With SCAN, we obtain for Mg₂Rh₆C (Fm-3m, no. 225) an atomic volume of 13.3 Å³/atom.
With RPA@r2SCAN, we obtain for SrLa₂HfO₆ (R3, no. 146) (remark: doubtful: it includes the strain energy of another functional's geometry) a ΔHf of -3.55 eV/atom.